Calculated properties

Sr₂Cu(0 1 0) surface (#12), 4.3 Å thin film by vdW-DF3-opt2 (remark: doubtful: it includes the strain energy of another functional's geometry) => γ_surf 0.58 J/m2
Zr₆AlO(112̄0) surface (#148), 12.5 Å thin film by r2SCAN => γ_surf 2.04 J/m2
In5N3P2 (R3m), (11-20) surface, 3.7 Å film by HSE06 (remark: doubtful: it includes the strain energy of another functional's geometry) => γ_surf 0.52 J/m2
CaRhBi₂(1 0 0) surface (#129), 9.0 Å thin film by PBEsol => γ_surf 0.64 J/m2
MgCuSb (P63mc), (10-10) surface, 11.2 Å film by PBEsol => γ_surf 0.99 J/m2
CsTlCu₂Cl₄(1 0 0) surface (#23), 18.4 Å thin film by r2SCAN+D3(BJ)-ATM (remark: doubtful: it includes the strain energy of another functional's geometry) => γ_surf 0.18 J/m2
CaNi₄Si₂(0 0 1) surface (#136), 9.0 Å thin film by MACE-MPA-0 (machine-learned potential) => γ_surf 1.72 J/m2
Ba2HgO2Br2 (C2/m), (010) surface, 8.5 Å film by r2SCAN+D4 (remark: doubtful: it includes the strain energy of another functional's geometry) => γ_surf 0.53 J/m2
MnRhNiGa(1 1 0) surface (#216), 4.2 Å thin film by HSE06 (remark: doubtful: it includes the strain energy of another functional's geometry) => γ_surf 1.65 J/m2
NiAs-type IrSn(1 0 0) surface, 10.0 Å thin film by SOGGA => γ_surf 1.77 J/m2
WRuNi₂(1 0 0) surface (#139), 3.6 Å thin film by optPBE-vdW (remark: doubtful: it includes the strain energy of another functional's geometry) => γ_surf 2.60 J/m2
FeCoPt(1 0 0) surface (#107), 4.0 Å thin film by HSE06 (remark: doubtful: it includes the strain energy of another functional's geometry) => γ_surf 1.88 J/m2
RhCuSe4 (P2/m), (100) surface, 9.6 Å film by r2SCAN => γ_surf 0.49 J/m2
CoPt₂Al₄(0001) surface (#166), 6.8 Å thin film by r2SCAN => γ_surf 1.55 J/m2
Fe₅Pt₂PdNi₂(1 1 0) surface (#123), 5.6 Å thin film by HSE06 (remark: doubtful: it includes the strain energy of another functional's geometry) => γ_surf 1.92 J/m2
HgZnTe2 (Pna21), (100) surface, 3.8 Å film by r2SCAN => γ_surf 0.18 J/m2